Compound & Space group & Case & Method & Remark & Result \\
\hline
PdSe2Br2Cl4 & P-1 & - & rVV10 & - & lowest optical phonon at the zone centre (negative if imaginary) 39.11 cm⁻¹ \\
orthorhombic Cd2Al & #65 & - & DFT-HSE06 & - & formation energy 0.1 eV/atom \\
cubic SrLaAgSn & #216 & - & DFT-r2SCAN & doubtful & electron-phonon coupling constant λ 0.206; electrons' mean free path at 300 K 15.68 nm \\
trigonal MgHg2Zn3Te6 & #156 & - & DD-RSH-CAM & - & theoretical smallest direct gap 1.365 eV \\
Ba2Cu & I4/mmm & - & MACE-MPA-0 (machine-learned potential) & - & volume 41 Å³/atom \\
orthorhombic Ti3Mn & #71 & - & DFT-PBEsol & without LO-TO splitting & highest zone-center phonon frequency 271 cm-1 \\
hexagonal CsY2TlSe4 & #187 & +1% axial strain in the [0001] direction & M06-SX & - & theoretical band gap 2.5 eV \\
Na2TlPO4 & I-42m & - & DFT-HSE06 & without LO-TO splitting & highest zone-center phonon frequency 996 cm-1 \\